Calculated properties

At the DFT (LDA) level, Si2GeC [C2/m] shows a density of states within about 0.4 eV of the Fermi energy of 0.133 states/eV per atom and a max. Γ phonon freq. (computed cell) of 746.7 cm-1.
At the DFT (r2SCAN) level, tetragonal LuSi₂NbO₈ [I-4, #82] shows an average volume per atom of 9.8 Å^3/atom.
According to AM05, NaMgRhH6 [F-43m] (remark: without LO-TO splitting) has a highest Γ-point phonon frequency of 1972 cm-1.
According to DFT (LDA), rhombohedral MgCd₄Se₂Te₃ [R3m, #160] (at 6 GPa) has an average volume per atom of 28.0 Å^3/atom.
At the DFT (r2SCAN) level, trigonal magnesium antimonide (+0.5% uniaxial deformation along [0001]) (remark: without LO-TO splitting) shows a highest Γ-point phonon frequency of 250 cm-1.
At the AM05 level, monoclinic KSePS [Cc, #9] (remark: doubtful) shows an orientationally averaged effective hole mass (harmonic average) of 1.852 m_0.
According to rVV10, trigonal Sn₃TiS₂Se₃ [P3m1, #156] has a softest optical mode frequency at q = 0 (negative if unstable) of 18.36 cm-1.
At the hybrid DFT (HSE06) level, tetragonal W₂NiSi (tungsten nickel silicide) [P4/mmm, #123] shows a density of states within about 0.2 eV of the Fermi energy of 0.403 states/eV per atom and an average band velocity magnitude at E_F of 6.051 10⁵ m/s.
According to TASK, half-Heusler LiCaP [F-43m] (remark: doubtful) has an orientationally averaged effective hole mass (harmonic average) of 2.455 m_0.
At the DFT (PBEsol) level, trigonal Sr₂LaFe₃O₉ (strontium lanthanum iron oxide) [P-3m1, #164] shows a formation energy per atom of -2.26 eV atom⁻¹.
At the optB88-vdW level, MgHg2ZnTe4 [P3m1] (+1.12% shear strain between [11-20] and [0001]) shows an E(ε) − E(0) of 0.111 meV/atom and a shearing stress of 0.104 GPa.
According to CAM-B3LYP, orthorhombic Ga₃PAsSb [C222, #21] has a calculated min. direct gap of 3.272 eV.
According to rev-vdW-DF2, orthorhombic AuSnSb₂ (gold tin antimonide) [Cmmm, #65] (at 0.5 GPa) (remark: without LO-TO splitting) has a highest Γ-point phonon frequency of 134 cm-1.
At the DD-PBE0+SOC level, TaSbV2O10 [Amm2] shows a calculated energy gap of 3.57 eV.
At the hybrid DFT (HSE06) level, orthorhombic dicobalt nitride [Pnnm, #58] ((001) biaxial strain, ε = +1.6%) shows a calculated energy gap of 0.00 eV.
At the DFT (PBEsol) level, tetragonal ordered Ga₀.₂Al₀.₈N [I4/m, #87] shows a conduction-band effective mass of 0.44 m_0.
According to DFT (r2SCAN), trigonal calcium nitride [P-3m1, #164] ((10-10) plane strained biaxially by +2.4%, remaining dimensions unchanged) has an E(ε) − E(0) of 9.038 meV/atom and an average in-plane normal stress (+ tensile, − compressive) of 3.334 GPa.
According to Stillinger-Weber (force field), rhombohedral Zn₅S₂Se₂Te [R3m, #160] has a compression modulus of 91 GPa.
At the HSE12 level, L12 VRh₃ shows a calculated energy gap of 0.00 eV.
According to DFT (LDA), tetragonal Pd-Cu-Al compound Pd₂CuAl [P4/mmm, #123] has a formation energy per atom of -0.65 eV atom⁻¹.
According to r2SCAN+D3(BJ), monoclinic Sc₂O₂IBr [C2/m, #12] (remark: doubtful) has an orientationally averaged effective hole mass (harmonic average) of 0.789 m_0.
At the DFT (PBEsol) level, CaBiO2I [I4mm] shows a median optical transition energy E_med of 5.645 eV.
At the PET-OMat-S (machine-learned potential) level, tetragonal ordered Sc₀.₈In₀.₂N [I4/m, #87] shows a softest optical mode frequency at q = 0 (negative if unstable) of 165.4 cm-1.
At the MACE-MPA-0 (machine-learned potential) level, KB3S5 [P1] (-2.4% uniaxial strain along [010]) shows a softest optical mode frequency at q = 0 (negative if unstable) of 69.78 cm-1.